formula	case	method	remark	¹⁷O QCC (C_Q) [MHz]
amorphous InGaZnO4	O atom (bonded to 2 In, 1 Ga and 1 Zn; 3.19 Å from the defect) at an O vacancy holding two H (charge 0; as two H on metals; the missing O was bonded to 1 In and 2 Ga; nearest metals Ga at 2.0 Å, Ga at 2.0 Å, In at 2.4 Å, Zn at 2.9 Å and Zn at 3.0 Å)	LAK on r2SCAN geometries	such values missed their lab check; a learned potential made the glass	-1.67